Calculated properties

## (101) face of alpha-cristobalite SiO2 carrying 4.9 hydroxyls per square nanometre as single silanols, S atom (in Cl3HSW; bonded to H and W) of the adsorbed product of the step O-WCl4* + H2S → O-WCl3(SH)* + HCl (earlier: WCl5 binds at O-H and loses Cl as HCl), surface coverage 0.61 nm⁻²
HSE06 ΔSCF on r2SCAN+rVV10 geometries results
remark: not checked against measurements; the product may have lower forms
S 2p3/2 core-level shift with respect to S bound to 2 H atoms in gaseous H2S: -0.99 eV

## hydroxylated monoclinic HfO2(-111), with 2.3 terminal OH, 2.3 bridging OH and 2.3 H2O per nm², S atom (in SH; bonded to H, and to Hf of the surface; accepting 2 H bonds from O) of reacted H2S (split into SH (on Hf) and H (on O)), coverage 0.76 per nm²
HSE06 ΔSCF on r2SCAN+rVV10 geometries results
remark: not checked against measurements; other products may be lower
S 2p3/2 core-level shift with respect to S bound to 2 H atoms in gaseous H2S: -3.86 eV

## bare TiN(100), S atom (bonded to C, and to Ti of the surface) of intact adsorbed COS, coverage 0.86 per nm²
r2SCAN ΔSCF on r2SCAN+rVV10 geometries results
remark: not checked against measurements
ΔBE(S 2p3/2) vs. S bonded to C in COS(g) (adsorbate-free surface work function Φ added): -6.12 eV
S 2p3/2 BE shift, initial-state part (adsorbate-free surface WF added, reference: S bonded to C in gas-phase COS): -2.45 eV
S 2p3/2 BE shift due to final-state effects, referenced to S bound to C in COS vapor (WF of the adsorbate-free surface added to the BE): -3.67 eV